First-principles data

We ran LDA on PtPd3Ni2Si3 (space group Amm2) (+1.5% biaxial strain in the (001) plane) and found that its density of electronic states g(E) within roughly 0.2 eV on either side of the Fermi level is 0.254 states/eV per atom.